We ran r2SCAN+D3(BJ) on the (010) surface of In2AlP3 (Imm2) (18.2 Å film) (remark: doubtful: it includes the strain energy of another functional's geometry) and found that its surface energy per unit area is 0.90 J/m^2.